First-principles data

Compound & Space group & Case & Functional & Result \\
\hline
AlAuCa & P4/nmm, no. 129 & - & WC & near-Fermi-level density of states (DOS, window half-width ≈ 0.2 eV) 0.518 states/eV per atom \\
Hf2Y & R-3m, no. 166 & - & HSE & near-Fermi-level density of states (DOS, window half-width ≈ 0.2 eV) 0.694 states/eV per atom; average electron speed at the Fermi level 3.689 10⁵ m/s \\
VNiPt2 & P4/mmm & - & r²SCAN & near-Fermi-level density of states (DOS, window half-width ≈ 0.2 eV) 0.877 states/eV per atom; average electron speed at the Fermi level 2.642 10⁵ m/s; electron spin polarization in an energy window around EF 88.48 %; maximum local spin moment 1.652 μ_B \\
Ti2InGa & P4/mmm & - & LDA & near-Fermi-level density of states (DOS, window half-width ≈ 0.2 eV) 0.792 states/eV per atom; average electron speed at the Fermi level 3.145 10⁵ m/s \\
InRh2Fe & P4/mmm, no. 123 & - & SCAN & near-Fermi-level density of states (DOS, window half-width ≈ 0.2 eV) 0.564 states/eV per atom; average electron speed at the Fermi level 3.454 10⁵ m/s; electron spin polarization in an energy window around EF -41.77 %; maximum local spin moment 3.402 μ_B \\
LaZnAl & Imm2 & +2% biaxial strain in the (001) plane & TM & near-Fermi-level density of states (DOS, window half-width ≈ 0.2 eV) 0.482 states/eV per atom \\
Pd3Pt4Si & I4/mmm, no. 139 & shear strain of +3.38% between the [110] and [001] directions & LDA & near-Fermi-level density of states (DOS, window half-width ≈ 0.2 eV) 1.000 states/eV per atom \\
AuTe2S & Cm & - & r²SCAN+SOC & near-Fermi-level density of states (DOS, window half-width ≈ 0.2 eV) 0.342 states/eV per atom; average electron speed at the Fermi level 5.827 10⁵ m/s \\